Sn<sub>2</sub>PbSi<sub>5</sub> [Cm] was studied in DFT (PBEsol), where its softest optical mode frequency at q = 0 (negative if unstable) equals 42.49 cm^-1.
Si3GeCl8 [Pm] was studied in r2SCAN+D3(BJ), where its cell volume per atom equals 28.0 Å3/atom.